Simulation summary

Cs4SrSn3Se9 in R3, No. 146 by r2SCAN+rVV10 → distance between the nearest tin and selenium atoms 2.49 Å, distance between the nearest strontium and selenium atoms 3.10 Å, distance between the nearest cesium and selenium atoms 3.67 Å
BaCa2CdS4 in Cmcm, No. 63 by r2SCAN+rVV10 → distance between the nearest cadmium and sulfur atoms 2.48 Å, distance between the nearest calcium and sulfur atoms 2.76 Å, distance between the nearest barium and sulfur atoms 3.13 Å
C17H13NO in P-1 by r2SCAN+rVV10 → distance between the nearest hydrogen and nitrogen atoms 1.04 Å, distance between the nearest carbon and hydrogen atoms 1.08 Å, distance between the nearest carbon and oxygen atoms 1.25 Å, distance between the nearest carbon and nitrogen atoms 1.36 Å, d_NN(C–C) 1.37 Å
Pd12InSb3 in P4/mmm, No. 123 by DFT (r2SCAN) → distance between the nearest palladium and antimony atoms 2.78 Å, d_NN(Pd–Pd) 2.81 Å, distance between the nearest palladium and indium atoms 2.84 Å
MnCoRuSb in F-43m, No. 216 by DFT (r2SCAN) → distance between the nearest cobalt and antimony atoms 2.65 Å, distance between the nearest manganese and cobalt atoms 2.65 Å, distance between the nearest manganese and ruthenium atoms 2.65 Å
AgTi4S8 in F-43m, No. 216 by DFT (r2SCAN) → distance between the nearest silver and sulfur atoms 2.40 Å, distance between the nearest titanium and sulfur atoms 2.43 Å
weberite Na2NiInF7 by r2SCAN+U → distance between the nearest nickel and fluorine atoms 1.98 Å, distance between the nearest indium and fluorine atoms 2.06 Å, distance between the nearest sodium and fluorine atoms 2.22 Å
FeCoSi in P-62m, No. 189 by DFT (r2SCAN) → distance between the nearest cobalt and silicon atoms 2.24 Å, distance between the nearest iron and silicon atoms 2.45 Å
Cu6Al5 in Cmmm, No. 65 by DFT (r2SCAN) → distance between the nearest copper and aluminum atoms 2.46 Å
Co5RhS8 in F-43m, No. 216 by DFT (r2SCAN) → distance between the nearest cobalt and sulfur atoms 2.23 Å, distance between the nearest rhodium and sulfur atoms 2.27 Å
VMoIr6 in P-6m2 by DFT (r2SCAN) → distance between the nearest molybdenum and iridium atoms 2.69 Å, distance between the nearest vanadium and iridium atoms 2.69 Å
AmTiSi3O9 in P-6c2, No. 188 by r2SCAN+U → distance between the nearest silicon and oxygen atoms 1.61 Å, distance between the nearest titanium and oxygen atoms 1.98 Å, distance between the nearest americium and oxygen atoms 2.61 Å
Sc2Pd3In2 in R-3m, No. 166 by DFT (r2SCAN) → distance between the nearest palladium and indium atoms 2.71 Å, distance between the nearest scandium and palladium atoms 2.72 Å
K4CaBr6 in R-3c, No. 167 by r2SCAN+rVV10 → distance between the nearest calcium and bromine atoms 2.86 Å, distance between the nearest potassium and bromine atoms 3.24 Å
InAlTe3 in P21/c by r2SCAN+rVV10 → distance between the nearest aluminum and tellurium atoms 2.60 Å, distance between the nearest indium and tellurium atoms 2.83 Å
LaYSbAs in R3m, No. 160 by r2SCAN+rVV10 → distance between the nearest yttrium and arsenic atoms 2.98 Å, distance between the nearest lanthanum and arsenic atoms 3.07 Å, distance between the nearest yttrium and antimony atoms 3.09 Å
TlAcSe2 in R-3m, No. 166 by r2SCAN+rVV10 → distance between the nearest actinium and selenium atoms 3.11 Å, distance between the nearest thallium and selenium atoms 3.36 Å
C10H8CuN2O6V2 in P-1, No. 2 by r2SCAN+rVV10 → distance between the nearest hydrogen and carbon atoms 1.08 Å, distance between the nearest nitrogen and carbon atoms 1.33 Å, distance between the nearest vanadium and oxygen atoms 1.61 Å, distance between the nearest copper and oxygen atoms 1.90 Å
Y2MnIr4Ga3 in P-4m2, No. 115 by DFT (r2SCAN) → distance between the nearest iridium and gallium atoms 2.43 Å, distance between the nearest manganese and iridium atoms 2.50 Å, distance between the nearest yttrium and gallium atoms 3.16 Å
GdCu2ScO2Se2 in P4mm by DFT (r2SCAN) → distance between the nearest scandium and oxygen atoms 2.10 Å, distance between the nearest gadolinium and oxygen atoms 2.27 Å, distance between the nearest copper and selenium atoms 2.47 Å
Na2AgYBr6 in R3, No. 146 by r2SCAN+rVV10 → distance between the nearest yttrium and bromine atoms 2.78 Å, distance between the nearest silver and bromine atoms 2.80 Å, distance between the nearest sodium and bromine atoms 2.88 Å
NbMnRu2 in P4/mmm by DFT (r2SCAN) → distance between the nearest manganese and ruthenium atoms 2.67 Å, distance between the nearest niobium and ruthenium atoms 2.67 Å
Sr3Ga4Al2 in P-6m2 by DFT (r2SCAN) → d_NN(Al–Al) 2.52 Å, distance between the nearest gallium and aluminum atoms 2.52 Å, d_NN(Ga–Ga) 2.52 Å, distance between the nearest strontium and gallium atoms 3.46 Å
NaAlSeS in I212121, No. 24 by DFT (r2SCAN) → distance between the nearest aluminum and sulfur atoms 2.26 Å, distance between the nearest aluminum and selenium atoms 2.39 Å, distance between the nearest sodium and sulfur atoms 2.80 Å